Simulation summary

formula & system & theory & remark & result \\
\hline
oxygen vacancy (V_O) close to the interface between amorphous La2O3 and amorphous HfO2 & 5.8 Å into the amorphous La2O3 from interface 2, at a site bonded to 4 La & r2SCAN & one site in one model; includes a wider rearrangement of the stack; not converged with the cell's size; a lower structure may be missing; the same calculation in HSE06 missed its lab check & transition level above valence band of amorphous La2O3 (+2/+1) 2.60 eV \\
oxygen vacancy (V_O) close to the interface between amorphous La2O3 and amorphous SiO2 & 6.0 Å into the amorphous SiO2 from interface 1, at a site bonded to 2 Si & r2SCAN & one site in one model; a metastable level in HSE06; the same calculation in HSE06 missed its lab check & transition level above valence band of amorphous La2O3 (-1/-2) 3.63 eV \\